| Formula | Space group | Functional | Remark | E_f [eV/atom] |
|---|---|---|---|---|
| tetragonal NbW₈ | I4/mmm, no. 139 | r2SCAN+SOC | doubtful: it includes the strain energy of another functional's geometry | -0.02 |
| CaNbBi2O8 | Cmmm | DFT-HSE06 | doubtful: it includes the strain energy of another functional's geometry | -1.72 |
| Mn2FeAl3 | P4/mmm | DFT-HSE06 | doubtful: it includes the strain energy of another functional's geometry | 0.07 |
| hexagonal KHfCl₃ | P6₃/mmc, no. 194 | MS-B86bl | doubtful: it includes the strain energy of another functional's geometry | -1.41 |
| orthorhombic Zr₄C₂NO | Cmmm, no. 65 | DFT-r2SCAN | - | -1.77 |
| orthorhombic YScO₃ | Pmn2₁, no. 31 | MACE-MPA-0 (machine-learned potential) | - | -3.53 |
| rhombohedral La₂Al₂Se | R-3m, no. 166 | N12 | doubtful: it includes the strain energy of another functional's geometry | -1.10 |
| tetragonal La₄Ag₃Cu | P4/mmm, no. 123 | DFT-HSE06 | doubtful: it includes the strain energy of another functional's geometry | -0.24 |
| cubic Ni₆In₂C | Fm-3m, no. 225 | DFT-PBEsol | - | -0.16 |
| tetragonal WSi | P4/nmm, no. 129 | DFT-HSE06 | doubtful: it includes the strain energy of another functional's geometry | -0.26 |
| orthorhombic ScTi₂N₃ | Immm, no. 71 | DFT-PBEsol | - | -1.99 |
| CdHg2Se3 | Cc | SevenNet-l3i5+D3(BJ) (machine-learned potential) | - | -0.30 |